The band of the O-H stretch of OH bonded to Hf (one mode per cell) at the reacting site before the step O-H* + AlEt3 → O-AlEt2* + C2H6 on hydroxylated (-111) face of monoclinic-phase HfO2 with singly coordinated OH at 2.3 nm⁻² and bridging OH at 2.3 nm⁻² (cell area 1.3 nm²) was studied in PBEsol (remark: such values missed their lab check in r2SCAN+rVV10), where its ω_harm equals 3703 cm^-1.
Within r2SCAN, an In atom (bonded to 5 O; 2.74 Å from the defect) at interstitial H (charge -1; as a hydroxyl; nearest metals In at 2.1 Å, In at 2.4 Å, In at 2.4 Å, In at 2.7 Å and In at 2.8 Å) in amorphous ternary oxide containing indium and gallium in a mole ratio of 2 to 1 (remark: such values missed their lab check, which had only other elements; a learned potential made the glass; the structure isn't a minimum in HSE06; it may ionize in a larger cell; metals trap two of the electrons, and in HSE06 such forms are almost never as stable as charge +1) is found to have a ¹¹⁵In nuclear quadrupole coupling constant (C_Q) of 88 MHz and a quadrupolar asymmetry parameter ηQ of 0.66.
tetragonal (P42/nmc) HfO2 with Sc on 12.5% of the cation sites and compensating vacancies on 3.12% of the O sites (clamped to the polar phase's (001) plane at 0% biaxial strain, in its own lowest orientation, one quasi-random Hf28Sc4O62 cell) was studied in r2SCAN (remark: the same calculation in r2SCAN+rVV10 missed its lab check; the tetragonal cell is distorted, and is tetragonal only on average), where its relative energy (polar Pca2_1 film = 0) equals 16.7 meV per formula unit.
Within r2SCAN, the vacancy–Al complex (Vac_O–Al_Si) in hafnon (hafnium orthosilicate) (in the q = +1 charge state) (remark: such values missed their lab check) is found to have an O 1s core-electron binding energy shift ΔCEBE referenced to defect-free bulk (initial-state model, mean of 2 atoms at a distance of 3.8 Å from the defect centre) of 0.38 eV, an initial-state Si 2p BE shift vs. pristine bulk (one atom, 4.0 Å from defect center) of 0.42 eV, an initial-state Si 2p BE shift vs. pristine bulk (one atom, 5.1 Å from defect center) of 0.54 eV, an initial-state O 1s BE shift vs. pristine bulk (one atom, 5.3 Å from defect center) of 0.73 eV and an initial-state O 1s BE shift vs. pristine bulk (one atom, 5.5 Å from defect center) of 0.62 eV.
P on Si's site near the interface of HfO2 on Si(001) (0.4 Å into the Si from interface 1, the upper (001) face of Si against HfO2) was studied in HSE06 (remark: one site in one model; a metastable level; this method missed its lab check), where its (0/-1) charge transition level above the Si VBM equals 0.21 eV.
A gain peak (mostly the Si-H stretch of SiH bonded to three Mo) in the infrared difference spectrum (after less before, reacting groups only, field normal to the surface, 20 cm-1 line width) of the step SiH3(NiPr2) → SiH3* + NiPr2* on clean Mo(110) surface (cell area 1.1 nm²) was studied in r2SCAN+rVV10 (remark: not checked against measurements; the product may have lower forms), where its IR intensity gain per cell, expressed as a single line of equal peak height equals 31 km/mol.
Within binary-encounter-Bethe (BEB) theory on Hartree-Fock orbitals with an ωB97M-V threshold, gaseous SiMe2F(NHSiMe3) (name: fluorodimethyl(trimethylsilylamino)silane) (remark: this method missed its lab check) is found to have a peak value of the total electron ionisation cross-section Q_ion of 22.8 Å².
An O atom (bonded to 1 In and 2 Ga; 3.19 Å from the defect) at an O vacancy holding one H (charge -1; as H on metal; the missing O was bonded to 1 In and 2 Ga; nearest metals Ga at 1.6 Å, In at 1.7 Å, Ga at 2.2 Å, Ga at 3.3 Å and In at 3.4 Å) in amorphous ternary oxide containing indium and gallium in a mole ratio of 1 to 5 was studied in HSE06 on r2SCAN geometries (remark: such values missed their lab check; a learned potential made the glass; metals trap two of the electrons, and in HSE06 such forms are almost never as stable as charge +1; includes a lasting rearrangement of the glass; the sign means little, as η is near 1), where its ¹⁷O QCC (C_Q) equals -6.00 MHz.
The reaction Hf(dmae)3* + F* → Hf vacancy + HfF(dmae)3(g) (dmae = 2-dimethylaminoethoxide) at a top Hf atom (originally bonded to 6 F) on HfF4 (100) (1.52 nm² surface cell) was studied in ωB97M-V//r2SCAN+rVV10 (remark: not checked against measurements; a state may be metastable), where its ΔE_des of the etch product equals 4.64 eV.
An O atom (bonded to 1 In and 3 Zn; 3.01 Å from the defect) at an O vacancy holding two H (charge +2; as one H on metal and a hydroxyl; the missing O was bonded to 1 In and 2 Zn; nearest metals Zn at 1.9 Å, Zn at 2.0 Å, In at 2.1 Å, In at 3.3 Å and Ga at 3.4 Å) in a-InGaZnO (In:Ga:Zn = 3:1:2) was studied in r2SCAN (remark: such values missed their lab check; a learned potential made the glass; the sign means little, as η is near 1), where its ¹⁷O QCC (C_Q) equals -2.83 MHz and its quadrupolar asymmetry parameter ηQ equals 0.97.
Within PBEsol + Kubo-Greenwood, amorphous Ni72Al18O10 (melt-quenched, begun with parallel moments, atoms at rest, two spin channels in parallel) (remark: this method missed its lab check on glasses; spin mixing could raise it; its elements have begun to separate, so it may depend on the cell's size; a learned potential made the glass) is found to have a residual resistivity ρ0 of 105 μΩ·cm.
a shorted capacitor of polar (Pca21) ZrO2 (001) between Ti-ended TiN(111) electrodes (8 cation planes thick, rock-salt TiN strained to fit the film, abrupt single-domain model, polarization counted from cubic fluorite, with 1/2 O added for each outermost cation at its top interface, polarized away from the top interface) was studied in r2SCAN+rVV10 (remark: the same calculation in HSE06 missed its lab check; a band edge is near the Fermi level in r2SCAN+rVV10, so carriers may spill into the film; electrons in the film probably pin an interface's barrier), where its Schottky barrier for electrons ΦBn (P away from the contact) equals 0.56 eV, its electron injection barrier at the electrode to which the polarization points equals 0.24 eV, its hole Schottky barrier height with polarization pointing away from the interface equals 3.86 eV and its p-type SBH (polarization into the interface) equals 4.19 eV.
The reaction Si-H* + SiH3Me → Si-SiH2Me* + H2 (ligand exchange on a hydrogen-ended surface) on Si(100)-(2×1) with a monolayer of hydrogen (one H on every dimerized Si) (1.18 nm² supercell) was studied in transition-state theory on r2SCAN+rVV10 (remark: not checked against measurements; a lower path may exist), where its log10 of the reaction rate per free site (s⁻¹) from the gas phase at 1 Torr and 100 °C equals -27.4, its log10 of the reaction rate per free site (s⁻¹) from the gas phase at 1 Torr and 200 °C equals -21.2, its log10 of the reaction rate per free site (s⁻¹) from the gas phase at 1 Torr and 300 °C equals -17.0, its log10 of the reaction rate per free site (s⁻¹) from the gas phase at 1 Torr and 400 °C equals -14.1, its log10(kf/s⁻¹) at 100 °C starting from the adsorbed pre-reaction complex equals -20.3 and its log10(kf/s⁻¹) at 200 °C starting from the adsorbed pre-reaction complex equals -13.6.
Within transition-state theory on r2SCAN+rVV10, the etch step CF3I(g) → CF3 (on 1 Ga) + I (on 1 Ga), where the CF3 is held only through its F, with no bond from its C to the surface (CF3I breaking its C-I bond) on adsorbate-free GaN(10-10) (0.99 nm² surface cell) (remark: not checked against measurements) is found to have a log10 of the reaction rate per free site in s⁻¹ from the gas phase at 1 Torr and 250 °C of -0.1, a log10 of the reaction rate per free site in s⁻¹ from the gas phase at 1 Torr and 600 °C of 1.1, a log₁₀[k(25 °C)/s⁻¹] for reaction from the adsorbed complex of -6.6, a log₁₀[k(250 °C)/s⁻¹] for reaction from the adsorbed complex of 2.1 and a log₁₀[k(600 °C)/s⁻¹] for reaction from the adsorbed complex of 6.8.
V_O with added H near the a-HfO2/a-InGaZn4O7 interface (distance from interface 1 into the amorphous InGaZn4O7: 0.6 Å) was studied in r2SCAN (remark: one site in one model; the defect moves or rebonds away from this site; a lower state of another sort isn't counted; a lower structure may be missing; the passivant doesn't stay bonded at the defect; a nearby site is lower; includes a wider rearrangement of the stack; its depth differs with its charge; not checked against measurements), where its binding energy (positive if bound) relative to interstitial H 5.8 Å into the amorphous InGaZn4O7, Fermi level at the VBM of amorphous InGaZn4O7 equals 1.14 eV and its Eb (positive if bound) vs. interstitial H 5.8 Å into amorphous InGaZn4O7, EF at the conduction band minimum of amorphous InGaZn4O7 equals 1.14 eV.
A Cd-for-Si substitution (Cd_Si) in α-quartz silicon dioxide (charge +2, spin 2, about C2 symmetry, nucleus: O with 2 Si at 1.59 to 1.64 Å, 2.48 Å from the atom with the most spin, mean of 2 alike) was studied in PBEsol on HSE06 geometries (remark: a lower, rearranged state exists; the ground state is unsure), where its isotropic ¹⁷O hyperfine constant A_iso equals -0.20 MHz, its uniaxial hyperfine constant b of the oxygen-17 nucleus (A∥ = a + 2b) equals -3.86 MHz, its CQ(¹⁷O) equals -4.53 MHz and its site spin magnetisation (Voronoi-cell integration) equals 0.093 electrons.